formula; symmetry; case; lab value; method; result
Ge4Si5C3; P3m1, trigonal; -; -; PBE+D3(BJ); mean atomic volume 16.9 A^3/atom
ScN; P63mc, hexagonal; using the InN cell parameters; unstrained ScN (rock-salt, Fm-3m): smallest direct gap = 2.1 eV; B3LYP; calculated direct gap Eg,dir 4.532 eV
SnMgTe2; P-6m2; at 2 GPa; -; LDA; mean atomic volume 35.1 A^3/atom
ordered YGaAl0.5In0.5N3; P1, triclinic; under biaxial strain of +0.8% in the (001) plane; -; GGA-PBE; calculated E_gap 2.03 eV